{"formula": "HfZrMoIr", "sg": "No. 216", "case": "neutral vacant iridium site (VIr), 32-atom cell", "xc": "DFT-r2SCAN", "electronic density of states near the Fermi level (within about 0.4 eV) [states/eV per atom]": 0.861}
{"formula": "NbCu2", "sg": "P63/mmc", "case": "neutral Cu vacancy (site 1 of 2), 36-atom cell", "xc": "DFT-r2SCAN", "electronic density of states near the Fermi level (within about 0.4 eV) [states/eV per atom]": 1.056}
{"formula": "CuAuSn(110) surface", "sg": "No. 216", "case": "10.7 Å film", "xc": "DFT-HSE06", "remark": "doubtful", "electronic density of states near the Fermi level (within about 0.2 eV) [states/eV per atom]": 0.331}
{"formula": "In2GeGa2Te5", "sg": "Cm", "case": "Al substituting for Ga (site 2 of 2), 1 in 6", "xc": "DFT-HSE06", "substitution energy E_sub [eV]": -0.2}
{"formula": "Ca2Ir4Ga3Al", "sg": "P-4m2", "case": "neutral Ca vacancy, 30-atom cell", "xc": "DFT-r2SCAN", "mean outward NN displacement Δr around the defect [Å]": -0.020, "maximum host-atom displacement [Å]": 0.079}
{"formula": "MnGa₂O₄", "sg": "No. 12", "xc": "BEEF-vdW", "remark": "not the ground state", "maximum spin magnetic moment on a single atom [μ_B]": 4.505, "measured": "MnGa2O4 (cubic, Fd-3m): ordered moment 3.6 μB (for Mn, 4.2 K)"}
{"formula": "Mn₂ZnC", "sg": "No. 194", "xc": "PET-OMat-S (machine-learned potential)", "Hill shear modulus [GPa]": 80.92, "Young's modulus E in the Hill approximation [GPa]": 205.6, "elastic constant C11 [GPa]": 256.6, "elastic constant C12 [GPa]": 91.70, "elastic constant C13 [GPa]": 102.5, "elastic constant C33 [GPa]": 238.5}
{"formula": "Sc5GeSe5", "sg": "P-1", "case": "neutral Sc interstitial, 33-atom cell", "xc": "DFT-r2SCAN", "electronic density of states near the Fermi level (within about 0.4 eV) [states/eV per atom]": 0.352}
{"formula": "Ni₂H", "sg": "No. 164", "case": "neutral vacant hydrogen site (VH), 27-atom cell", "xc": "HSE03", "remark": "doubtful: the cells may be in different spin or electronic states, so their differences needn't come from the stated change", "electronic density of states near the Fermi level (within about 0.4 eV) [states/eV per atom]": 0.301, "spin polarization around the Fermi energy [%]": -44.62, "M_tot per cell [μ_B]": 11.87, "maximum spin magnetic moment on a single atom [μ_B]": 0.816}
{"formula": "Hf₂V₃Fe", "sg": "No. 166", "case": "scandium-for-hafnium substitution (Sc_Hf), 1 in 8", "xc": "PET-MAD-S 1.6 (machine-learned potential)", "substitution energy E_sub [eV]": 0.5}
{"formula": "InGaZnO₄", "sg": "No. 160", "case": "boron-for-gallium substitution (BGa), 1 in 4", "xc": "PET-OMat-S (machine-learned potential)", "substitution energy E_sub [eV]": 1.1}
{"formula": "BaMnRhAsP", "sg": "No. 20", "xc": "PET-OMat-S (machine-learned potential)", "polycrystalline transverse sound velocity [km s⁻¹]": 2.342, "Θ_D (elastic) [K]": 282.0}
{"formula": "LaIr2GeP", "sg": "P4/nmm", "case": "(100) surface, 4.1 Å film", "xc": "DFT-HSE06", "E_vac − E_F [eV]": 3.9}
{"formula": "BaCu₄P₂", "sg": "No. 12", "case": "selenium-for-phosphorus substitution (SeP), 1 in 10", "xc": "DFT-PBEsol", "substitution energy E_sub [eV]": -0.2}
{"formula": "Mg3YZn3", "sg": "P63/m", "case": "(0001) surface, 9.1 Å film", "xc": "DFT-PBEsol", "surface energy per unit area [J/m²]": 0.9}
{"formula": "MgSc₂In", "sg": "No. 47", "xc": "DFT-PBEsol", "electronic density of states near the Fermi level (within about 0.4 eV) [states/eV per atom]": 0.941}